Simulation summary

We ran r2SCAN on Ca substituting for Mg (next to 12 Mg) in Mg7Au (Fm-3m) (1 in 56) (remark: doubtful) and found that its substitution energy is 0.65 eV.